Simulation summary

| Crystal | Functional | Remark | Common logarithm of the high-pressure limiting rate coefficient in cm³ molecule⁻¹ s⁻¹ at 100 °C | Common logarithm of the high-pressure limiting rate coefficient in cm³ molecule⁻¹ s⁻¹ at 200 °C | Common logarithm of the high-pressure limiting rate coefficient in cm³ molecule⁻¹ s⁻¹ at 300 °C | Common logarithm of the high-pressure limiting rate coefficient in cm³ molecule⁻¹ s⁻¹ at 400 °C |
|---|---|---|---|---|---|---|
| gas-phase protolysis SiH3N(CH3)2 + CH3OH → SiH2(N(CH3)2)(OCH3) + H2 | transition-state theory with Eckart tunneling on ωB97M-V//ωB97X-D3(BJ) | this method missed its lab check on rates | -30.2 | -27.0 | -24.9 | -23.4 |